DFT results

hexagonal CdS, bismuth atom occupying a cadmium lattice site (Bi$_{Cd}$); HSE06 (remark: a further charge may be stable); highest stable charge 1 e; lowest stable charge 0.00 e
gas-phase dissociation MoCl5(OSiMe3) → MoCl5 + OSiMe3; PBE0-D3(BJ)//ωB97X-D3(BJ) (remark: not checked against measurements); bond dissociation energy at 0 K 2.50 eV
ZrO$_{2}$ in space group Pca2₁ (No. 29), 0% biaxial strain relative to the polar phase's (011) plane, lowest-energy orientation for this phase; r2SCAN+rVV10 (remark: not checked against measurements); shortest edge of the pseudocubic cell 5.061 Å; middle edge of the pseudocubic cell 5.083 Å; longest edge of the pseudocubic cell 5.271 Å
Si(100)-(2×1), with one Br on each dimer atom, etch step (*Si)2(*SiBr)SiBr + F(g) → (*Si)2SiBrF + *SiBr• (F• breaking the Si-Si dimer bond), 1.18 nm² cell; r2SCAN+rVV10 (remark: not checked against measurements); adsorption energy before reaction (negative if bound) -0.84 eV; reaction energy (from the separated reactants to the product, at the best site found) -3.66 eV
Ge(111):H with one H on every atop site, band of the antisymmetric Hf-N stretch of N bonded to two C and Hf (mixed with the rock of CH3 bonded to N; symmetric N-C stretch of CH3 bonded to N; 2 modes per cell) at the reacting site after the step Ge-H* + Hf(NMe2)4 → Ge-Hf(NMe2)3* + HNMe2, cell covering 1.2 square nanometres; rev-vdW-DF2 (remark: the product may have lower forms); harmonic wavenumber (intensity-weighted mean) 529 cm-1
W_Ti-doped cubic SrTiO$_{3}$ (Pm-3m) at 12.5% Ti-site occupancy (2.1×10^21 cm^-3), neutral dopants in a periodic supercell, undoped r2SCAN lattice parameters, without SOC; LAK on r2SCAN geometries (remark: not checked against measurements); theoretical band gap of the undoped host 2.488 eV
zinc-blende Ge$_{0.5}$Si$_{0.5}$, lithium atom occupying a silicon lattice site (Li$_{Si}$); HSE06 (remark: may be too deep); zero phonon line (hole capture at charge -2) 0.68 eV
wurtzite AlN, manganese atom occupying an aluminum lattice site (Mn$_{Al}$), charge -1, spin 5/2, about C3v symmetry, nucleus: N with 3 Al at 1.84 to 1.85 Å and 1 Mn at 2.06 Å, 2.06 Å from the atom with the most spin, mean of 3 alike; DD-PBE0 on HSE06 geometries; isotropic ¹⁴N hyperfine coupling a 0.75 MHz; axial ¹⁴N hyperfine coupling b (A∥ = a + 2b) 0.23 MHz; quadrupole coupling eQVzz/h of ¹⁴N 0.15 MHz; net spin on the atom (in its Voronoi cell) 0.071 electrons
shorted metal-ferroelectric-metal structure of Pca2_1 Hf$_{0.5}$Zr$_{0.5}$O$_{2}$(001) with Mo(110) as top and bottom electrodes, 8 cation planes thick, ordered alloy, bcc Mo strained to fit the film, single domain, polarization counted from cubic fluorite, with Sn in place of all the outermost cations at its top interface, polarized away from the top interface, planes counted from the interface that the polarization points away from; r2SCAN+rVV10 (remark: not checked against measurements; an interface reacted); mean cation Bader charge in cation plane 7 2.66 e; mean cation Bader charge in cation plane 8 2.31 e
uncovered (110) face of molybdenum, band of the umbrella of CH3 bonded to C (mixed with the antisymmetric deformation of CH3 bonded to C; the higher in wavenumber of 2 such; one mode per cell) at the reacting site before the step Et* + H* → C2H6 (earlier: C2H6 dissociates at a bond to H), cell covering 1.1 square nanometres; rev-vdW-DF2 (remark: not checked against measurements); infrared intensity (per cell, field normal to the surface) 3.1 km/mol
H_i defect in amorphous Ga-Zn oxide, cation ratio Ga:Zn = 1:2; HSE06 (remark: a learned potential made the glass; the activation energy is too high, to judge by measurements); standard deviation over samples of the long-range migration barrier from the deepest site (charge +1) 0.15 eV
H_i point defect near the interface of a-La$_{2}$O$_{3}$ on a-SiO$_{2}$, distance to interface 2 = 3.5 Å, in a-SiO$_{2}$, CN(O) = 1 at q = +1, CN(Si) = 1 at q = -1; HISS (remark: one site in one model; a metastable level in HSE06; its depth differs with its charge; the same calculation in HSE06 missed its lab check); transition level above valence band of amorphous La2O3 (0/-1) 2.23 eV